With PBE0, we obtain for the (Na_i–Al_Si) defect complex in alpha-quartz SiO2 (P3_221) an Eb ((Al_Si–Na_i)^{1+} formed from Al_Si^{0} + Na_i^{1+}, positive = bound) of 0.35 eV and an Eb ((Al_Si–Na_i)^{0} formed from Al_Si^{1-} + Na_i^{1+}, positive = bound) of 1.22 eV. With HSE06, we obtain for the (F_i–N_O) defect complex in m-ZrO2 (remark: N_O–F_i(0) can rearrange into a lower defect; N_O–F_i can rearrange into a lower defect; the host may rearrange around F_i(0); F_i can rearrange into a lower defect) an Eb (neutral defects, positive = bound) of 2.01 eV.